First-principles data

## rutile NiF$_2$ (P4$_2$/mnm, no. 136)
PET-OMat-S (machine-learned potential) results
remark: without LO-TO splitting
highest zone-center phonon: 507 cm-1